Computed values

VS2H (space group R3m) (uniaxial strain ∥ [1-100]: +1%) was studied in rVV10 (remark: doubtful), where its average electron effective mass equals 1.08 mₑ.
Ge7C (space group P-43m) (+0.8% biaxial strain in the (111) plane) was studied in r²SCAN, where its unit-cell edge length a equals 5.432 Å, its ρ_calc equals 5.394 g/cm3, its average nearest-neighbor distance equals 2.238 Å, its distance from germanium to the closest atom in its first coordination shell equals 2.116 Å, its distance from Ge to its farthest first-shell neighbor equals 2.441 Å and its lattice strain perpendicular to the (111) planes equals -0.323 %.
Within TPSSh, AgIn3As2S2 (space group P-4m2) is found to have a calculated bandgap energy of 0.56 eV.
BaMgAgGa (space group R3m) (+1.2% uniaxial strain along [0001]) was studied in LAK, where its calculated bandgap energy equals 0.00 eV.